formula, system, functional, remark, net Bader charge of the copper atom in the ground state [e], "Bader charge on core-ionised Cu, counting the hole's positive charge [e]"
clean Cu(111), "surface Cu atom (bonded to 9 Cu, and to N of the adsorbate; 0.2 Å above the adsorbate-free surface's top heavy atom) beside the adsorbed product of the step NMe2* → MeN=CH2* + H* (earlier: NMe2 is adsorbed alone), coverage 1.14 per nm²", r2SCAN on r2SCAN+rVV10 geometries, the product may have lower forms, 0.18, 0.67